DFT results

When Sn$_{2}$PtSe$_{5}$S [#8] is calculated with rev-vdW-DF2, the energy relative to the composition-weighted average of Sn$_{2}$PtS$_{6}$ and Sn$_{2}$PtSe$_{6}$ in their C2/m forms is 13.77 meV/atom.